First-principles data

Task: estimate the GGA-PBEsol result for monoclinic CoRuFe16 in No. 12.
Answer: volume 10.1 Å³/atom

Task: estimate the revTPSS result for ZrO2 in Pnma (on the lattice of TiO2) (remark: doubtful).
Answer: hole mass (harmonic mean over directions) 2.205 m_e

Q: What does r²SCAN give for orthorhombic MgHgZnSe3 in No. 44 (on the lattice of MgHgZnS3)?
A: The calculated smallest direct gap is 1.513 eV.

Q: What does GGA-PBEsol give for Sc6Sb4SeS in C2?
A: The density of states within about 0.4 eV of the Fermi level is 0.405 states/eV per atom.

Task: estimate the vdW-DF2 result for In7N2P2Sb3 in R3m.
Answer: calculated band gap 0.00 eV

Q: What does r²SCAN give for monoclinic C14H14I6Sn in No. 9 (remark: doubtful)?
A: The hole mass (harmonic mean over directions) is 1.072 m_e.

Task: estimate the r²SCAN result for rhombohedral B5AlN4P2 in No. 146 (-0.5% biaxial strain in the (0001) plane).
Answer: hole mass (harmonic mean over directions) 0.789 m_e, energy relative to the unstrained cell 1.026 meV/atom and mean in-plane stress, positive in tension -3.433 GPa

Task: estimate the r²SCAN result for Ba2Sr2SnS5 in P1 (P1 order with 56% unlike pairs) (remark: doubtful).
Answer: mean electron mass 0.46 m_e